DFT results

Calculations on the aqueous equilibrium [Bi(NH3)2(H2O)6]³⁺ + NH3 ⇌ [Bi(NH3)3(H2O)3]³⁺ + 3 H2O with r²SCAN-D4/SMD//B3LYP-D4 with 12 explicit outer waters (remark: the same calculation in ωB97M-V/SMD missed its lab check; the method's mean absolute error on like measurements is 1.9 log units) yield a decadic logarithm of the complexation constant at 25 °C of -0.3.

Calculations on [Cu(H2O)4]⁺(aq) + C3H3N2⁻(aq) ⇌ [Cu(C3H4N2)(OH)](aq) + 3 H2O (ligand, in any protonation state: imidazole) with PBE0-D3(BJ)/SMD//B3LYP-D4 with 12 explicit outer waters (remark: the same calculation in ωB97M-V/SMD missed its lab check; the method's mean absolute error on like measurements is 2.2 log units) yield a decadic logarithm of the complexation constant at 25 °C of 13.2.

With ωB97M-V/SMD//B3LYP-D4 with no outer waters, we obtain for the ligand substitution reaction [Ru(H2O)6]³⁺ + C3H4N2 → [Ru(C3H4N2)(H2O)5]³⁺ + H2O in water (ligand, in any protonation state: imidazole) (remark: this method missed its lab check; the method's mean absolute error on like measurements is 8.1 log units) a decadic logarithm of the complexation constant at 25 °C of 12.0 and a ΔG°_rxn(25 °C) of -68.3 kJ/mol.

Calculations on the formation of [AuCl(H2O)3]²⁺ from [Au(H2O)4]³⁺ and Cl⁻ in aqueous solution with release of H2O with ωB97M-V/SMD//B3LYP-D4 with 12 explicit outer waters (remark: this method missed its lab check; the method's mean absolute error on like measurements is 1.8 log units) yield a decadic logarithm of the complexation constant at 25 °C of 8.4 and a ΔG°_rxn(25 °C) of -47.8 kJ/mol.

Calculations on the aqueous equilibrium [Fe(H2O)6]²⁺ + C2H4NO2⁻ ⇌ [Fe(C2H4NO2)(H2O)4]⁺ + 2 H2O (ligand, in any protonation state: glycinate) with ωB97M-V/SMD//B3LYP-D4 with no outer waters (remark: this method missed its lab check; the method's mean absolute error on like measurements is 8.1 log units) yield a decadic logarithm of the complexation constant at 25 °C of 12.4 and a ΔG°_rxn(25 °C) of -70.6 kJ/mol.

Calculations on [La(H2O)9]3+ + NH2OH = [La(NH2OH)(H2O)7]3+ + 2 H2O (aqueous) (ligand, in any protonation state: hydroxylamine) with ωB97M-V/SMD//B3LYP-D4 with no outer waters (remark: this method missed its lab check; the method's mean absolute error on like measurements is 8.1 log units) yield a decadic logarithm of the complexation constant at 25 °C of -1.9 and a ΔG°_rxn(25 °C) of 11.0 kJ/mol.

Calculations on the ligand substitution [Cu(H2PO4)(H2O)4]⁺ + H2PO4⁻ → [Cu(H2PO4)2(H2O)3] + H2O in aqueous solution (ligand, in any protonation state: phosphate) with r²SCAN-D4/SMD//B3LYP-D4 with 12 explicit outer waters (remark: the same calculation in ωB97M-V/SMD missed its lab check; the method's mean absolute error on like measurements is 1.9 log units) yield a decadic logarithm of the complexation constant at 25 °C of 3.0.

Calculations on the reaction [ZrF3(H2O)5]⁺ + F⁻ ⇌ [ZrF4(H2O)4] + H2O in aqueous solution with PBE0-D3(BJ)/SMD//B3LYP-D4 with no outer waters (remark: the same calculation in ωB97M-V/SMD missed its lab check; the method's mean absolute error on like measurements is 8.8 log units) yield a decadic logarithm of the complexation constant at 25 °C of 21.7.